Computed values

Formula	Case	Functional	Remark	Differential reaction energy per molecule from 3.94 to 4.51 molecules/nm² (negative = favorable) [eV]	Differential reaction energy per molecule from 4.51 to 5.26 molecules/nm² (negative = favorable) [eV]
bare Cu(100) surface	ordered monolayer of the thiol C18H38S (R-SH → RS* + ½ H2, R = octadecyl)	rev-vdW-DF2	not checked against measurements; without the metal adatoms that real thiolates bind; a small difference, which magnifies errors	-2.7	-2.8